{"compound": "hexagonal Th4Sm2LaN7", "space_group": "P6_3/mmc, No. 194", "method": "DFT-r2SCAN", "ΔHf [eV per atom]": -1.7}
{"compound": "tetragonal carbon bisulfide", "space_group": "I-42d, No. 122", "method": "DFT-HSE06", "ΔHf [eV per atom]": 0.6}
{"compound": "tetragonal Pd2Nb7Li3", "space_group": "P4/mmm, No. 123", "method": "DFT-r2SCAN", "ΔHf [eV per atom]": -0.1}
{"compound": "PO2F", "space_group": "Pna21", "method": "DFT-HSE06", "ΔHf [eV per atom]": -2.3}
{"compound": "monoclinic InBa2Sb3Te", "space_group": "Cm, No. 8", "method": "DFT-r2SCAN", "ΔHf [eV per atom]": -0.9}
{"compound": "CrHfSbO6", "space_group": "Pnc2", "method": "r2SCAN+U", "ΔHf [eV per atom]": -2.6}
{"compound": "monoclinic yttrium oxytungstate", "expt.": "formation enthalpy = -2929 kJ/mol", "method": "r2SCAN+rVV10", "ΔHf [eV per atom]": -3.4}
{"compound": "tetragonal GaCd4Hg2Li", "space_group": "I4/mcm, No. 140", "method": "DFT-r2SCAN", "ΔHf [eV per atom]": -0.1}
{"compound": "orthorhombic NbScB4", "space_group": "Immm, No. 71", "method": "DFT-r2SCAN", "ΔHf [eV per atom]": -1.0}
{"compound": "trigonal Al2Cu2Li5", "space_group": "P-3m1, No. 164", "method": "DFT-r2SCAN", "ΔHf [eV per atom]": -0.1}
{"compound": "rhombohedral Pt3PdSi4S4", "space_group": "R3, No. 146", "method": "r2SCAN+rVV10", "ΔHf [eV per atom]": -0.7}
{"compound": "cubic Au3Dy3Sb4", "space_group": "I-43d, No. 220", "method": "DFT-r2SCAN", "ΔHf [eV per atom]": -0.9}